crystal; space group; system; theory; result
Na2NiCrF7; Imma; -1.5% biaxial strain in the (001) plane, other dimensions held; r2SCAN meta-GGA; calculated band gap 2.99 eV
Zn3CdO4; P-4m2; -1.5% biaxial strain parallel to (001); DFT-LDA; "energy relative to the unstrained cell 1.314 meV/atom; mean in-plane stress, positive in tension -1.177 GPa"
V2MgP2O10; C2/m; +2% uniaxial deformation along [010]; PET-OMat-S (machine-learned potential); volume 12.3 Å³/atom
WZrSiGe3; C2; -; PET-OMat-S (machine-learned potential); formation energy -0.24 eV/atom
RbCoS2; R-3m; -; DFT (PBEsol); bulk modulus 74 GPa
Al5B2P5As2; Imm2; -; MACE-MPA-0 (machine-learned potential); volume 18.8 Å³/atom
CuNa2SbS4; Amm2; +3% equibiaxial strain in (001), other strain components zero; r2SCAN meta-GGA; mean in-plane stress, positive in tension 2.127 GPa
AgRuF6; P-31c; at 20 GPa; LMBJ; largest spin moment on one atom 2.109 μB